Mg-Sc-Au-In compound MgSc₂Au₄In [R3̄m], neutral missing In atom (v_In), 32-site supercell, all Δμ = 0 relative to the elemental phases by r²SCAN+SOC (remark: doubtful: it includes the strain energy of another functional's geometry) => formation enthalpy 1.8 eV
cadmium mercury zinc selenide (CdHgZnSe₃) [P1], neutral Cd on the Hg site (Cd_Hg) (site 1 of 2), 24-site supercell, all Δμ = 0 relative to the elemental phases by BLYP (remark: doubtful: it includes the strain energy of another functional's geometry) => formation enthalpy -0.9 eV